{"compound": "carbon dangling bond with three silicon back bonds near the interface between SiO2 and the polar surfaces of 4H-SiC", "system": "0.8 Å into the 4H-SiC from interface 2, the C face, (000-1), of 4H-SiC against SiO2, total charge 0, reaction: C-H + H2O → C-OH + H2", "method": "DFT-r2SCAN", "remark": "one path at one site in one model; not checked against measurements", "reaction energy (negative = exothermic) [eV]": 2.32}